Simulation summary

* V_O–N complex near the a-Al2O3/a-InGaZn4O7 interface, 0.4 Å into the amorphous Al2O3 from interface 2: HISS (remark: one site in one model; not checked against measurements) E_bind of N (isolated-atom reference, positive = stable against loss of the atom), same charge +1 with and without the atom 4.53 eV, E_bind of N (isolated-atom reference, positive = stable against loss of the atom), same charge 0 with and without the atom 5.37 eV
* rutile SnO2 (space group P42/mnm), Al on Sn's site, charge +1, spin 1, about C1 symmetry, nucleus: Sn with 6 O at 2.02 to 2.24 Å, 2.24 Å from the atom with the most spin: r2SCAN on HSE06 geometries integrated spin magnetization in the atom's Voronoi volume -0.007 electrons